We ran rev-vdW-DF2 on the band of the symmetric Si-O stretch of O bonded to C and Si (mixed with the skeletal bend at CH bonded to two C; the lower in wavenumber of 2 such; one mode per cell) at the reacting site after the step Si-H* + SiPh(OMe)3 → Si-SiPh(OMe)2* + MeOH on H–Si(100)(2×1) with one Si–H bond per dimer atom (1.2 nm² cell) (remark: the product may have lower forms) and found that its harmonic frequency is 666 cm⁻¹. We ran r²SCAN+rVV10 on the reaction O-H* + O-Pd(hfac)* → (O)2Pd* + Hhfac (later ligand exchange; following O-H* + Pd(hfac)2 → O-Pd(hfac)* + Hhfac; the grafted Pd is bonded to one O and one OH of the surface) on amorphous SiO2 surface with 4.1 OH groups per square nanometer (1.45 nm² cell) (remark: one patch of a glass that a learned potential made; charges from the smooth valence density) and found that its transition-state Bader charge of the reacting hydrogen atom is 0.71 e and its transition-state Bader charge of the reacting palladium atom is 0.98 e. We ran LDA on r²SCAN+rVV10 geometries on a shorted capacitor of polar (Pca21) Hf0.5Zr0.5O2 (111) between Rh(111) electrodes (6 cation planes thick, ordered alloy, fcc Rh strained to fit the film, abrupt single-domain model, polarization counted from cubic fluorite, with 1/2 O removed and 1/2 N added for each outermost cation at its top interface, polarized away from the top interface) (remark: not checked against measurements) and found that its out-of-plane internal field E_int in the film (positive if parallel to the polarization) is 1.9 MV/cm. We ran PBEsol on HSE06 geometries on a Hf vacancy defect neighboring W incorporated on the Hf sublattice in ordered Hf0.5Zr0.5O2 in Pc (polar orthorhombic phase, Hf and Zr in alternate (001) planes, charge -1, spin 1/2, about C1 symmetry, nucleus: Hf with 7 O at 2.02 to 2.29 Å, 3.26 Å from the atom with the most spin) (remark: this charge is never the stable one) and found that its spin density integrated over the atom's Voronoi cell is -0.002 electrons.